Computed values

We ran rev-vdW-DF2 on the reaction Co(acac)2(g) + 2 SiH3CH3(g) → CoSi2(s) + 8/5 CH2CCCCH2(g) + 4 CO(g) + 49/5 H2(g) (acac: acetylacetonate) (remark: this method missed its lab check, putting depositions too far uphill) and found that its electronic reaction energy is 11.98 eV, its reaction free energy with each gas at 1 bar (200 °C) is 2.08 eV, its reaction free energy with each gas at 1 bar (300 °C) is 0.42 eV and its reaction free energy with each gas at 1 bar (400 °C) is -1.27 eV.

We ran optB88-vdW//rev-vdW-DF2 on SiCl₄ on Si-terminated C54 TiSi₂(111) with preadsorbed C₆H₆ (1.7 nm⁻²) (1.82 nm² cell) (remark: the same calculation in rev-vdW-DF2 missed its lab check on clean surfaces; the clean surface's cell may differ in width) and found that its change in adsorption energy from the clean surface (positive if weaker) is -0.20 eV.

When the N-Mg pair (NO–MgZn) in InGaZnO₄ in P2/m (with its cations ordered, on the O site with 2 Ga + 2 Zn neighbours at a mean 2.03 Å, net spin 1 μB at charge 0 and 0 μB at charge -1) is calculated with DFT-r2SCAN (remark: the pair isn't bound at some charges), the mass-weighted displacement ΔQ between the charge states (0/-1) is 2.98 amu^½ Å and the largest displacement of an atom between the charge states (0/-1) is 0.20 Å.

We ran r2SCAN-D4//ωB97X-D3(BJ) on the gas-phase protolysis SiH(N(CH3)2)(OH)2 + H2O → Si(N(CH3)2)(OH)3 + H2 and found that its reaction enthalpy at 298 K is -114.4 kJ/mol.

We ran DFT-r2SCAN on an O atom (bonded to 2 In and 1 Ga at 1.86 to 2.12 Å) in a-In–Ga–Zn–O with cation ratio In:Ga:Zn = 10:1:1 (defect-free, quenched sample 7) (remark: such values missed their lab check; a learned potential made the glass) and found that its quadrupole coupling C_Q of ¹⁷O is 6.05 MHz and its field-gradient asymmetry η is 0.36.

When a C atom (in C8H24N4Ta; bonded to 3 H and N; one of 8 alike) of the adsorbed product of the step O-H* + Ta(NMe2)5 → O-Ta(NMe2)4* + HNMe2 on Ge(100)-(2×1), with one OH and one H on each dimer, and every OH on the same side of the row (coverage 0.78 per nm²) is calculated with r2SCAN ΔSCF on r2SCAN+rVV10 geometries (remark: its lab check passed, but had no case like this; the product may have lower forms), the core-level C 1s binding energy (from the vacuum level of the adsorbate-free surface, calibrated to one measured line) is 290.21 eV.

When the transition state of the gas-phase ligand exchange Cu(dmap)2 + Al(CH3)2Cl → Cu(dmap)Cl + Al(dmap)(CH3)2 (doublet path; dmap: 1-dimethylamino-2-propoxide) is calculated with ωB97X-D3(BJ), the magnitude of the imaginary frequency is 108 cm-1, the Cu-C distance (additional bond between the two reactants) is 2.39 Å, the Cu-C Mayer bond order (additional bond between the two reactants) is 0.33, the total Hirshfeld charge on the first reactant's atoms is 0.32 e and the net spin population on the first reactant's atoms is 0.95.

When the vacancy-Hf pair (VAl–HfAl) in theta-Al₂O₃ (charge -1, spin 1/2, on the Al site with 4 O at a mean 1.77 Å and the Al site with 6 O at a mean 1.93 Å, about Cs symmetry) is calculated with DD-PBE0 on HSE06 geometries, the net spin on all the Al atoms is -0.01 electrons, the net spin on all the Hf atoms is 0.00 electrons and the net spin on all the O atoms is 1.01 electrons.

We ran HSE06 on r2SCAN geometries on an O atom (bonded to 2 In and 1 Ga; 3.65 Å from the defect) at an O vacancy (charge 0; the missing O was bonded to 2 In and 1 Ga; nearest metals In at 1.9 Å, In at 2.1 Å, Ga at 2.2 Å, In at 3.6 Å and In at 3.6 Å) in amorphous In-Ga oxide (In:Ga = 2:1) (remark: such values missed their lab check; a learned potential made the glass; it may ionize in a larger cell) and found that its quadrupole coupling C_Q of ¹⁷O is 4.62 MHz.

When zinc blende GaN co-doped with 4.17% Zn and 4.17% Sn on the cation sites (stress-free, one quasi-random Ga44Zn2Sn2N48 cell) is calculated with r2SCAN+rVV10, the mean Bader charge of Ga is 1.65 e, the mean Bader charge of Sn is 2.02 e, the mean Bader charge of Zn is 1.11 e and the mean Bader charge of N is -1.65 e.

We ran DFT-PBEsol on Mn substituting for Al at the Σ7 (321)[-111] symmetric tilt grain boundary in CsCl-type NiAl (1.09 solute atoms per nm²) and found that its magnetic moment of the Mn solute is 3.45 μB.

We ran r2SCAN+rVV10 on the etch step *YCl + HCl(g) → *YCl-Cl + H (on 1 O) (HCl splitting its H-Cl bond; once the site has reacted with 1 HCl) on clean bixbyite Y₂O₃(111) surface (1.94 nm² cell) (remark: charges from the smooth valence density) and found that its total Bader charge of the atoms that came from the gas (with the products adsorbed) is -0.12 e.

We ran DFT-r2SCAN on an O atom (bonded to 1 Ga and 2 Zn; 1.67 Å from the defect) at interstitial H (charge +1; as a hydroxyl; nearest metals Zn at 2.4 Å, Ga at 2.4 Å, Zn at 2.5 Å, Zn at 2.7 Å and Ga at 2.9 Å) in a-Ga-Zn-O (cation ratio Ga:Zn = 1:2) (remark: such values missed their lab check; a learned potential made the glass; the sign means little, as η is near 1) and found that its quadrupole coupling C_Q of ¹⁷O is -2.59 MHz and its field-gradient asymmetry η is 0.99.

When the removal of one surface atom as SiCl3(g) on initially bare Si(111), with adatoms and rest atoms (2×2), after adsorbing 15.6 Cl per nm² (1.53 nm² cell) is calculated with r2SCAN+rVV10 (remark: not checked against measurements; a rebuilt layer, which a real surface needn't reach; an upper bound), the removal energy (at the easiest site found, with any ligands taken from the surface) is 2.07 eV.

When the ligand transfer F* + TiCl4 → Cl* + TiFCl3, which hands Cl to a top La atom (originally bonded to 9 F; already with 2 Cl in place of as many F) on LaF₃(0001) slab (1.33 nm² cell) is calculated with ωB97M-V//r2SCAN+rVV10 (remark: r2SCAN+rVV10 missed its lab check on barriers; a higher saddle may lie on the way; other bonds change too), the activation barrier (from the adsorbed state) is 0.26 eV, the transition-state energy (relative to the separated reactants) is -1.04 eV, the reverse barrier (from the adsorbed products) is 0.71 eV and the overall barrier (largest rise from any state to a later one, desorption included) is 1.40 eV.

We ran PBEsol on r2SCAN geometries on In substituting for W in amorphous Ni₅₅W₄₅ (mean over sites) (remark: not checked against measurements; a learned potential made the glass; only 1 site gave a value; sites were chosen for an easy hop of the host's atom) and found that its binding energy to a neighbouring W vacancy (positive if they attract) is 0.59 eV.

We ran DD-RSH-CAM on Mg-site Pt (PtMg) in ordered Mg₀.₁₂₅Zn₀.₈₇₅Se in F-43m (an ordered alloy) (remark: a charge may not be stable) and found that its lowest stable charge is -2 e.

We ran transition-state theory with Eckart tunneling on r2SCAN-D4//ωB97X-D3(BJ) on the protonolysis reaction BBr₂Cl(g) + HCl(g) → BBrCl₂(g) + HBr(g) (remark: the same calculation in ωB97M-V missed its lab check on rates) and found that its log10 of the rate constant in cm³ molecule⁻¹ s⁻¹ (100 °C, high-pressure limit) is -22.5, its log10 of the rate constant in cm³ molecule⁻¹ s⁻¹ (200 °C, high-pressure limit) is -20.5, its log10 of the rate constant in cm³ molecule⁻¹ s⁻¹ (300 °C, high-pressure limit) is -19.1 and its log10 of the rate constant in cm³ molecule⁻¹ s⁻¹ (400 °C, high-pressure limit) is -18.1.

When the surface reaction TiO* → Ti* + O* on the N/Ti-terminated TiN(100) surface is calculated with rev-vdW-DF2 (remark: this method puts whole depositions too far uphill), the reaction energy (each species adsorbed separately) is 2.18 eV.

When Cu replacing Ru at the coincidence interface between RuAl(110) and Ti(0001) (one solute atom per 1.26 nm², matched at 10:18 surface cells, rotated by 5.3°, Ti strained by -2.2% and -4.2%) is calculated with RPBE (remark: the same calculation in r2SCAN missed its lab check; an idealized interface, with no sites tried inside the Ti; the conductor would break within itself first), the Rice-Wang change in the work of separation per solute atom (negative if embrittling) (solute on the RuAl fracture surface) is -0.63 eV.

When the reaction Mg-O-H* + ZrCl4 → Mg-O-ZrCl3* + HCl (next cycle's ligand exchange; following O-H* + MgCp2 → O-Mg(C5H5)* + CpH and then O-Mg(C5H5)* + H2O → O-Mg(OH)* + CpH; the grafted Mg is bonded to two O and one OH of the surface) on α-cristobalite SiO₂(101) with a single-silanol density of 4.9 nm⁻² (1.63 nm² cell) is calculated with RPBE//r2SCAN+rVV10 (remark: not checked against measurements; includes a rearrangement of the surface; other bonds change too; the reference surface relaxed to a lower form; the starting fragment isn't quite the equation's; the surface rearranged as it relaxed), the adsorption energy before reaction (negative if bound) is -0.58 eV.

We ran r2SCAN+rVV10//rev-vdW-DF2 on the reaction SiH3CH3* → CH3* + SiH3* on Co/Si-terminated CoSi(100) precovered with 1.9 (EtCp) per nm² (1.56 nm² cell) (remark: the same calculation in rev-vdW-DF2 missed its lab check on clean surfaces' barriers; it may split as it lands; the slab's lower magnetic state isn't used) and found that its activation barrier from the adsorbed reactant is 1.00 eV.

We ran r2SCAN-D4//ωB97X-D3(BJ) on the product adduct of the vapor-phase abstraction step In(CH₃)₃ + O → In(CH₂)(CH₃)₂ + OH (triplet) (remark: not checked against measurements) and found that its enthalpy at 298 K relative to the separated reactants is -185.7 kJ/mol.

When the removal of one surface atom as GeH4(g) on H/Si₀.₅Ge₀.₅(100)-p(2×2) (buckled dimers) at 4.9 H nm⁻², from the clean surface (1.23 nm² cell) is calculated with rev-vdW-DF2//r2SCAN+rVV10 (remark: not checked against measurements; an upper bound; one random arrangement of the alloy), the removal energy (at the easiest site found, with any ligands taken from the surface) is 4.35 eV.